First-principles data

ordered Sr0.25Ca0.75ZrN2 (C2/m, No. 12)
functional: HSE03+SOC
remark: doubtful: the cell and its end members may not have kept one structure
E_mix (ref. CaZrN2 and SrZrN2, both Imma): 31.17 meV atom⁻¹